stack of two antiparallel CaI<sub>2</sub> monolayers slipping from the AbC AcB to the AbC BaC stacking sequence, anion positions in capital letters, lowest atomic plane first; optB86b-vdW (remark: not checked against measurements; sensitive to the choice of valence shells); γ<sub>DW</sub> (shear, Frenkel-Kontorova) 0.385 eV/nm; FK-model line energy of a tensile stacking boundary 0.611 eV/nm; tensile soliton width (Frenkel-Kontorova model) 4.54 nm
a bilayer of H-MoSeTe (Te-Mo-Se from the bottom) on H-MoSeTe (Se-Mo-Te from the bottom) sliding from AbA BcB to AbA CaC stacking, sites lettered from the bottom, anions in capitals; LDA (remark: not checked against measurements); γ<sub>DW</sub> (shear, Frenkel-Kontorova) 0.967 eV/nm; FK-model line energy of a tensile stacking boundary 1.532 eV/nm; tensile soliton width (Frenkel-Kontorova model) 5.66 nm
MoSSe bilayer sliding from AbA BcB to AbA CaC stacking, lower layer S-Mo-Se and upper layer Se-Mo-S from the bottom, biaxially strained by -2%, stacking written from the bottom layer up, anion sites capitalized; r²SCAN+rVV10 (remark: not checked against measurements); γ<sub>DW</sub> (shear, Frenkel-Kontorova) 0.867 eV/nm; FK-model line energy of a tensile stacking boundary 1.396 eV/nm; tensile soliton width (Frenkel-Kontorova model) 7.62 nm
AbBcBbA BcCaCcB → AbBcBbA CaAbAaC interlayer slide in parallel bilayer MoSi<sub>2</sub>N<sub>4</sub>, P = 1 GPa along the layer normal, ABC notation starting at the bottom, uppercase for anion sites; rev-vdW-DF2 (remark: not checked against measurements); γ<sub>DW</sub> (shear, Frenkel-Kontorova) 1.732 eV/nm; FK-model line energy of a tensile stacking boundary 2.902 eV/nm; tensile soliton width (Frenkel-Kontorova model) 10.73 nm
WSSe bilayer sliding from AbA BcB to AbA CaC stacking, lower layer S-W-Se and upper layer Se-W-S from the bottom, P = 8 GPa along the layer normal, ABC notation starting at the bottom, uppercase for anion sites; LDA (remark: not checked against measurements); γ<sub>DW</sub> (shear, Frenkel-Kontorova) 2.055 eV/nm; FK-model line energy of a tensile stacking boundary 3.225 eV/nm; tensile soliton width (Frenkel-Kontorova model) 3.18 nm
bilayer of MoSiGeN4 (N-Ge-N-Mo-N-Si-N from the bottom) on MoSiGeN4 (N-Si-N-Mo-N-Ge-N from the bottom) sliding from AbBcBbA BcCaCcB to AbBcBbA CaAbAaC stacking, anion positions in capital letters, lowest atomic plane first; optB86b-vdW (remark: not checked against measurements); γ<sub>DW</sub> (shear, Frenkel-Kontorova) 1.514 eV/nm; FK-model line energy of a tensile stacking boundary 2.557 eV/nm; tensile soliton width (Frenkel-Kontorova model) 11.47 nm
antiparallel bilayer of Bi2Te3 sliding from AbCaB CbAcB to AbCaB AcBaC stacking, anion positions in capital letters, lowest atomic plane first; optB86b-vdW (remark: not checked against measurements; sensitive to the choice of valence shells); γ<sub>DW</sub> (shear, Frenkel-Kontorova) 0.897 eV/nm; FK-model line energy of a tensile stacking boundary 1.485 eV/nm; tensile soliton width (Frenkel-Kontorova model) 5.05 nm
a bilayer of α-In2Se3-type In2S3 (fourfold side down) on α-In2Se3-type In2S3 (fourfold side up) sliding from AcBbA BcCaB to AcBbA CaAbC stacking, at -2% biaxial strain, sites lettered from the bottom, anions in capitals; optB86b-vdW (remark: not checked against measurements; a layer's own planes slip at some shifts, so it may keep its form only by symmetry); γ<sub>DW</sub> (shear, Frenkel-Kontorova) 0.625 eV/nm; FK-model line energy of a tensile stacking boundary 1.175 eV/nm; tensile soliton width (Frenkel-Kontorova model) 6.83 nm